KNi2S2 (space group I4/mmm) by MS-PBEl (remark: doubtful: it includes the strain energy of another functional's geometry) -> energy of formation -0.50 eV per atom
NbRh2Co (space group P4/mmm) by SCAN+rVV10 -> energy of formation -0.41 eV per atom
Ni3Ag2Al (space group C2/m) by rSCAN (remark: doubtful: it includes the strain energy of another functional's geometry) -> energy of formation -0.01 eV per atom
Cd3Hg2S3Te2 (space group I-4m2) by HSE -> energy of formation -0.48 eV per atom